First-principles data

Compound, Space group, Case, Functional, Remark, Result
monoclinic Mg3Pt7 intermetallic, #12, "(100)-oriented surface, thickness t = 20.8 Å", DFT-PBEsol, -, density of states within about 0.2 eV of the Fermi energy 0.641 states/eV per atom
rhombohedral BaPtAl2 intermetallic, #160, "(11-20)-oriented surface, thickness t = 6.5 Å", rMS-RPBEl, doubtful, density of states within about 0.2 eV of the Fermi energy 0.781 states/eV per atom
trigonal Ni3Cu5In4 intermetallic, #164, "(10-10)-oriented surface, thickness t = 11.1 Å", DFT-r2SCAN, -, density of states within about 0.2 eV of the Fermi energy 0.486 states/eV per atom
CoTi2Si2, P4/mbm, "(100) surface, 5.9 Å film", DFT-r2SCAN, -, density of states within about 0.2 eV of the Fermi energy 0.735 states/eV per atom
orthorhombic CaAuIn intermetallic, #62, "(100)-oriented surface, thickness t = 3.6 Å", r2SCAN+D4, doubtful, density of states within about 0.2 eV of the Fermi energy 0.541 states/eV per atom
MgTiAu4 intermetallic, -, "(010) slab, approximately 9 Å in thickness, {001}-oriented in the parent tetragonal frame, silver in place of the outermost gold", WC, -, density of states within about 0.2 eV of the Fermi energy 0.819 states/eV per atom
Rh2Pd3 intermetallic, -, "(0001) slab, ~11 Å thick ({111} of the parent cubic lattice), outermost Rh replaced by Co", DFT-PBEsol, -, density of states within about 0.2 eV of the Fermi energy 1.253 states/eV per atom; spin polarisation of the electronic states near the Fermi level -66.13 %; largest atomic spin magnetic moment 2.053 Bohr magnetons
monoclinic Ni3In4 intermetallic, #12, -, HISS, -, density of states within about 0.2 eV of the Fermi energy 0.355 states/eV per atom
hexagonal Pd2InGa intermetallic, #194, "(11-20)-oriented surface, thickness t = 8.3 Å", optPBE-vdW, -, density of states within about 0.2 eV of the Fermi energy 0.419 states/eV per atom
ZrTaIr2, P4/mmm, "(110) surface, 8.4 Å film", r2SCAN+SOC, -, density of states within about 0.2 eV of the Fermi energy 0.818 states/eV per atom
(11-20) hexagonal titanium chromium aluminum carbide TiCrAlC surface, #187, thickness t = 7.3 Å, r2SCAN+rVV10, -, density of states within about 0.2 eV of the Fermi energy 0.518 states/eV per atom; spin polarisation of the electronic states near the Fermi level 12.84 %; largest atomic spin magnetic moment 2.579 Bohr magnetons
hexagonal Ta2RuFe3 intermetallic, #194, "(10-10)-oriented surface, thickness t = 12.4 Å", DFT-r2SCAN, -, density of states within about 0.2 eV of the Fermi energy 0.950 states/eV per atom; spin polarisation of the electronic states near the Fermi level 4.67 %; largest atomic spin magnetic moment 3.132 Bohr magnetons
tetragonal Nb6VPt intermetallic, #139, "(100)-oriented surface, thickness t = 4.6 Å", r2SCAN+SOC, doubtful, density of states within about 0.2 eV of the Fermi energy 1.234 states/eV per atom
Ta2RuCoSi2, R-3m, -, r2SCAN+rVV10, -, density of states within about 0.2 eV of the Fermi energy 0.797 states/eV per atom
rhombohedral WSiC2, #160, -, DFT (LDA), -, density of states within about 0.2 eV of the Fermi energy 0.398 states/eV per atom; avg. Fermi velocity v_F 3.427 10⁵ m/s
tetragonal Zr8Au intermetallic, #139, -, mBEEF, -, density of states within about 0.2 eV of the Fermi energy 1.280 states/eV per atom
hexagonal Cu3In intermetallic, #194, -, DFT-HSE06, -, density of states within about 0.2 eV of the Fermi energy 0.233 states/eV per atom
aluminum boride AlB2, -, "(10-11) slab, t ≈ 10 Å, outermost Al atoms replaced with In", DFT (LDA), -, density of states within about 0.2 eV of the Fermi energy 0.148 states/eV per atom
Nb2Ir2In, P4/mbm, "(100) surface, 11.5 Å film", DFT-r2SCAN, -, density of states within about 0.2 eV of the Fermi energy 0.727 states/eV per atom
tetragonal MgY5Sc4 intermetallic, #123, "(101)-oriented surface, thickness t = 10.2 Å", DFT-PBEsol, -, density of states within about 0.2 eV of the Fermi energy 1.782 states/eV per atom
monoclinic Ca2La3Ir2 intermetallic, #12, -, DFT-PBEsol, -, density of states within about 0.2 eV of the Fermi energy 0.771 states/eV per atom
VRu4Ge3, I4/mmm, "(100) surface, 4.2 Å film", DFT-PBEsol, -, density of states within about 0.2 eV of the Fermi energy 0.932 states/eV per atom; largest atomic spin magnetic moment 0.000 Bohr magnetons
MoNi2Zn intermetallic, -, "(110) slab, t ≈ 7 Å, outermost Mo atoms replaced with Ti", HISS, -, density of states within about 0.2 eV of the Fermi energy 0.491 states/eV per atom
tetragonal CaAu2In2 intermetallic, #139, -, r2SCAN+D3(BJ)-ATM, -, density of states within about 0.2 eV of the Fermi energy 0.453 states/eV per atom
tetragonal strontium gold germanide SrAu2Ge2, #129, -, DFT-r2SCAN, -, density of states within about 0.2 eV of the Fermi energy 0.398 states/eV per atom
MgRh2Zn2 intermetallic, -, "(100) slab, thickness ≈ 14 Å, indices referred to the ordered cell, Al substituted for the outermost Zn", vdW-DF3-opt1, -, density of states within about 0.2 eV of the Fermi energy 0.366 states/eV per atom
Ni3Sn, I4/mmm, -, BLYP, -, density of states within about 0.2 eV of the Fermi energy 0.590 states/eV per atom; avg. Fermi velocity v_F 4.349 10⁵ m/s
rhombohedral Co3Ni2 intermetallic, #166, "(11-20)-oriented surface, thickness t = 6.1 Å", DFT-r2SCAN, -, density of states within about 0.2 eV of the Fermi energy 0.917 states/eV per atom; spin polarisation of the electronic states near the Fermi level -67.21 %; largest atomic spin magnetic moment 2.095 Bohr magnetons
orthorhombic Ca3Pd2Au intermetallic, #65, "(010)-oriented surface, thickness t = 22.2 Å", MS-B86bl, -, density of states within about 0.2 eV of the Fermi energy 0.357 states/eV per atom
tetragonal LaPd2Ga2 intermetallic, #129, "(100)-oriented surface, thickness t = 4.4 Å", OFR2, doubtful, density of states within about 0.2 eV of the Fermi energy 0.674 states/eV per atom
Pt3Ni intermetallic, -, "(100) slab, t ≈ 8 Å, outermost Ni atoms replaced with Co", DFT-HSE06, -, density of states within about 0.2 eV of the Fermi energy 0.448 states/eV per atom; spin polarisation of the electronic states near the Fermi level -24.28 %; largest atomic spin magnetic moment 2.523 Bohr magnetons
tetragonal ScNi5Al4 intermetallic, #123, "(110)-oriented surface, thickness t = 8.2 Å", DFT-r2SCAN, -, density of states within about 0.2 eV of the Fermi energy 0.510 states/eV per atom